First-principles data

According to r2SCAN+rVV10, a Si atom (in Cl4H3N2Si2; bonded to 3 Cl and Si) of the adsorbed product of the step N-Si(SiCl3)Cl2* + N2H4 → N-Si(SiCl3)Cl(NHNH2)* + HCl (earlier: Si2Cl6 binds at N-H and loses Cl as HCl; SiCl3 = trichlorosilyl) on β-Si3N4(0001) with 6.0 NH2 and 6.0 NH per nm² (coverage 0.67 per nm²) (remark: the product may have lower forms) has a bond length Si-Cl of 2.06 Å, a bond length Si-Si of 2.35 Å and a height above the adsorbate-free surface's top heavy atom of 3.0 Å.